Simulation summary

Q: What does DFT-r2SCAN give for the (100) surface plane of insoluble anhydrite (CaSO4) (10.5 Å film)?
A: The surface energy is 0.35 J/m2.

Q: What does PET-OMAD-S+D3(BJ) (machine-learned potential) give for ordered Ga0.2Al0.8P(100) (No. 44) (5.8 Å film)?
A: The surface energy is 1.32 J/m2.

Task: estimate the optB88-vdW result for ZrTaN2(10-10) (No. 164) (10.4 Å film) (remark: doubtful: it includes the strain energy of another functional's geometry).
Answer: surface energy 1.96 J/m2

Q: What does DFT-PBE give for LiAg2Ga(110) (No. 225) (4.4 Å film) (remark: doubtful: it includes the strain energy of another functional's geometry)?
A: The surface energy is 0.84 J/m2.